Calculated properties

Task: estimate the transition-state theory on r2SCAN+rVV10 result for the reaction EtOH → OEt* + H* (by O-H scission, opening one of the surface's Si-N bonds; EtOH = ethanol) on β-phase Si$_3$N$_4$(0001) covered by 6.0 OH and 6.0 NH per nm² (1.50 nm² cell, gas at 10 Pa) (remark: this method missed its lab check on sticking probabilities; the slab has a lower form; with estimated vibrations).
Answer: log10 of the first-order pre-exponential factor for reaction of the adsorbed species in s⁻¹ at 250 °C 12.6 and log10(k/s⁻¹) from the adsorbed state at 250 °C -8.9

Task: estimate the transition-state theory on r2SCAN+rVV10 result for the reaction O-H* + Ge2H6 → O-GeH3* + GeH4 on methylated a-SiO$_2$ (SiOCH model) with 2.8 Si-CH$_3$ and 1.4 OH per nm² (1.45 nm² cell, gas at 10 Pa) (remark: this method missed its lab check on sticking probabilities; one patch of a glass that a learned potential made; the slab may have a lower form; with estimated vibrations).
Answer: log10 of the first-order pre-exponential factor for reaction of the adsorbed species in s⁻¹ at 250 °C 12.2 and log10(k/s⁻¹) from the adsorbed state at 250 °C -7.2